Simulation summary

HSE06 gives CrTeBr (P3m1) a calculated minimum direct band gap of 2.23 eV and a calculated band gap including spin-orbit coupling of 0.77 eV.
r2SCAN+rVV10 gives FeZr<sub>6</sub>Cl<sub>14</sub> (Cmce) a calculated minimum direct band gap of 1.73 eV.